First-principles data

amorphous In-Ga oxide (In:Ga = 2:1), O atom (bonded to 3 In; 2.95 Å from the defect) at an O vacancy holding two H (charge 0; as two H on metals; the missing O was bonded to 1 In and 2 Ga; nearest metals Ga at 2.0 Å, Ga at 2.1 Å, In at 2.4 Å, In at 2.9 Å and Ga at 3.6 Å) by HSE06 on r2SCAN geometries (remark: such values missed their lab check; a learned potential made the glass) => ¹⁷O QCC (C_Q) 4.82 MHz
a-Ga-Zn-O (cation ratio Ga:Zn = 1:2), O atom (bonded to 4 Zn; 2.97 Å from the defect) at an O vacancy with one H 2.8 Å away (charge -1; as H on metal; the missing O was bonded to 3 Ga; the metals nearest to the vacant site are Ga at 1.5 Å, Ga at 1.6 Å, Ga at 2.5 Å, Zn at 3.3 Å and Zn at 3.7 Å) by r2SCAN (remark: such values missed their lab check; a learned potential made the glass; metals trap two of the electrons, and in HSE06 such forms are almost never as stable as charge +1) => ¹⁷O QCC (C_Q) -1.82 MHz, EFG tensor asymmetry 0.66
amorphous In-Ga-Zn oxide (In:Ga:Zn = 4:1:1), O atom (bonded to 1 In, 1 Ga and 2 Zn at 1.90 to 2.22 Å), defect-free, quenched sample 6 by LAK on r2SCAN geometries (remark: such values missed their lab check; a learned potential made the glass; the sign means little, as η is near 1) => ¹⁷O QCC (C_Q) -3.08 MHz
a-Ga-Zn-O (cation ratio Ga:Zn = 5:1), O atom (bonded to 3 Ga and 1 Zn; 3.88 Å from the defect) at an O vacancy (charge +2; the missing O was bonded to 2 Ga and 2 Zn; nearest metals Ga at 2.2 Å, Ga at 2.4 Å, Zn at 2.5 Å, Zn at 2.8 Å and Ga at 3.4 Å) by HSE06 on r2SCAN geometries (remark: such values missed their lab check; a learned potential made the glass) => ¹⁷O QCC (C_Q) 4.37 MHz
amorphous In-Ga oxide (In:Ga = 1:5), O atom (bonded to 3 Ga; 2.81 Å from the defect) at an O vacancy holding one H (charge -1; as H on metal; the missing O was bonded to 4 Ga; nearest metals Ga at 1.4 Å, Ga at 1.8 Å, Ga at 2.3 Å, Ga at 2.5 Å and Ga at 3.3 Å) by LAK on r2SCAN geometries (remark: such values missed their lab check; a learned potential made the glass; it may ionize in a larger cell; metals trap two of the electrons, and in HSE06 such forms are almost never as stable as charge +1; the sign means little, as η is near 1) => ¹⁷O QCC (C_Q) 4.12 MHz
InGaZnO₄ (amorphous, quench rate = 3 K/ps), O atom (bonded to 2 Ga and 2 Zn; 3.17 Å from the defect) at an O vacancy with one H 2.2 Å away (charge -1; as H on metal; the missing O was bonded to 2 Ga and 1 Zn; the metals nearest to the vacant site are Ga at 1.6 Å, Ga at 1.6 Å, Zn at 2.1 Å, Ga at 3.2 Å and Zn at 3.4 Å) by r2SCAN (remark: such values missed their lab check; a learned potential made the glass; metals trap two of the electrons, and in HSE06 such forms are almost never as stable as charge +1) => ¹⁷O QCC (C_Q) 3.14 MHz, EFG tensor asymmetry 0.51
amorphous InGaZnO_x (In/Ga/Zn molar ratio 3/2/1), O atom (bonded to 2 In, 1 Ga and 1 Zn; 2.77 Å from the defect) at an O vacancy with one H 2.0 Å away (charge -1; as H on metal; the missing O was bonded to 3 In and 1 Ga; the metals nearest to the vacant site are Ga at 1.8 Å, In at 1.8 Å, In at 2.2 Å, In at 2.4 Å and Ga at 3.8 Å) by r2SCAN (remark: such values missed their lab check; a learned potential made the glass; it may ionize in a larger cell; metals trap two of the electrons, and in HSE06 such forms are almost never as stable as charge +1) => ¹⁷O QCC (C_Q) -2.46 MHz, EFG tensor asymmetry 0.27
a-In-Zn-O (cation ratio In:Zn = 1:2), O atom (bonded to 1 In and 3 Zn; 3.09 Å from the defect) at interstitial H (charge +1; as a hydroxyl; nearest metals Zn at 2.3 Å, In at 2.7 Å, Zn at 2.8 Å, In at 2.9 Å and Zn at 3.0 Å) by LAK on r2SCAN geometries (remark: such values missed their lab check; a learned potential made the glass; includes a lasting rearrangement of the glass) => ¹⁷O QCC (C_Q) -2.26 MHz
amorphous Ga₂O₃, O atom (bonded to 3 Ga; 2.84 Å from the defect) at interstitial H (charge -1; as H on metal; nearest metals Ga at 1.7 Å, Ga at 1.8 Å, Ga at 2.6 Å, Ga at 2.9 Å and Ga at 3.2 Å) by LAK on r2SCAN geometries (remark: such values missed their lab check; a learned potential made the glass; usually not the lowest form at this charge) => ¹⁷O QCC (C_Q) 4.93 MHz
a-In-Zn-O (cation ratio In:Zn = 5:1), O atom (bonded to 3 In; 3.97 Å from the defect) at an O vacancy (charge +2; the missing O was bonded to 3 In and 1 Zn; nearest metals Zn at 1.3 Å, In at 2.3 Å, In at 2.4 Å, In at 2.9 Å and Zn at 3.2 Å) by r2SCAN (remark: such values missed their lab check; a learned potential made the glass; includes a lasting rearrangement of the glass) => ¹⁷O QCC (C_Q) 4.94 MHz, EFG tensor asymmetry 0.46
a-In-Ga-O (cation ratio In:Ga = 1:2), O atom (bonded to 2 In and 2 Ga at 1.93 to 2.25 Å), defect-free, quenched sample 6 by LAK on r2SCAN geometries (remark: such values missed their lab check; a learned potential made the glass) => ¹⁷O QCC (C_Q) 2.98 MHz
amorphous InGaZnO_x (In/Ga/Zn molar ratio 2/3/1), O atom (bonded to 2 In, 1 Ga and 1 Zn at 1.93 to 2.21 Å), defect-free, quenched sample 3 by r2SCAN with semicore states (remark: such values missed their lab check; a learned potential made the glass) => ¹⁷O QCC (C_Q) 2.32 MHz
amorphous In-Ga oxide (In:Ga = 1:1), O atom (of a hydroxyl; neighbours In at 2.22 Å (which has 5 O), In at 2.23 Å (5 O), In at 2.23 Å (6 O); H at 1.019 Å; 1.02 Å from the defect) at interstitial H (charge +1; as a hydroxyl; nearest metals Ga at 2.4 Å, In at 2.6 Å, In at 2.6 Å, In at 2.7 Å and In at 2.9 Å) by HSE06 on r2SCAN geometries (remark: such values missed their lab check; a learned potential made the glass) => ¹⁷O QCC (C_Q) -3.30 MHz, EFG tensor asymmetry 0.84
a-In-Zn-O (cation ratio In:Zn = 2:1), O atom (bonded to 2 In and 2 Zn; 2.95 Å from the defect) at interstitial H (charge -1; as H on metal; nearest metals Zn at 1.6 Å, Zn at 2.4 Å, In at 2.7 Å, In at 3.3 Å and In at 3.4 Å) by r2SCAN (remark: such values missed their lab check; a learned potential made the glass; usually not the lowest form at this charge) => ¹⁷O QCC (C_Q) -2.15 MHz, EFG tensor asymmetry 0.80
a-Ga-Zn-O (cation ratio Ga:Zn = 1:1), O atom (bonded to 2 Ga and 1 Zn; 3.55 Å from the defect) at an O vacancy holding one H (charge -1; as H on metal; the missing O was bonded to 2 Ga and 1 Zn; nearest metals Ga at 1.9 Å, Zn at 2.1 Å, Ga at 2.6 Å, Zn at 3.0 Å and Zn at 3.1 Å) by r2SCAN (remark: such values missed their lab check; a learned potential made the glass; metals trap two of the electrons) => ¹⁷O QCC (C_Q) 5.13 MHz, EFG tensor asymmetry 0.57
amorphous In-Ga-Zn oxide (In:Ga:Zn = 1:2:1), O atom (bonded to 1 In, 2 Ga and 1 Zn; 2.79 Å from the defect) at an O vacancy holding one H (charge +1; as H on metal; the missing O was bonded to 1 In and 2 Ga; nearest metals Ga at 1.8 Å, In at 2.3 Å, Zn at 2.8 Å, Zn at 2.8 Å and Zn at 3.1 Å) by r2SCAN (remark: such values missed their lab check; a learned potential made the glass) => ¹⁷O QCC (C_Q) 2.29 MHz, EFG tensor asymmetry 0.85